Computed values

Task: estimate the PET-OMat-S (machine-learned potential) result for Ga1 Mg6 N1 Tl1 (space group F-43m).
Answer: volume 18.9 Å³ per atom